According to r2SCAN+rVV10, monolayer MoSe2 with an adsorbed Zn_5 cluster (lowest form found, unreacted with the surface) (remark: this method missed its lab check; a larger cell may hold a lower, longer shape) has an energy gain per atom on clustering of isolated adatoms (positive if clustering is favorable) of 0.35 eV, an adatom detachment energy (one atom, final state an isolated adatom) of 0.48 eV, a per-atom energy with the bulk metal as zero of 1.14 eV, an average binding energy per atom of the supported cluster, free-atom reference (positive = bound) of 0.55 eV and a reaction energy for dissociation into adsorbed fragments of 3 and 2 atoms of 0.70 eV.
At the PBEsol level, adsorbed Mg cluster of size n = 6 on Rh(111) (unreacted with the surface) (remark: the same calculation in r2SCAN+rVV10 missed its lab check; a larger cell may hold a lower, longer shape) shows a heaped or upright form energy, taken relative to the flat-lying form of 1.30 eV.
At the r2SCAN level, F at an interstitial site in MoSi2 (moly disilicide) (No. 139) (another low site, F next to 1 Si and 2 Mo, 1.07 Å from the nearest ideal Si site) (remark: not checked against measurements) shows a ZPE-uncorrected site energy measured from the r2SCAN-preferred fluorine site (coordination of 1 Si and 1 Mo) of 0.13 eV.
According to PBEsol on r2SCAN geometries, Zn diffusion via vacancies in ZrC (zirconium(IV) carbide) (No. 225) (on Zr's site, paired with a vacancy of Zr) (remark: not checked against measurements) has an impurity–vacancy binding energy (positive if attractive) of 3.67 eV.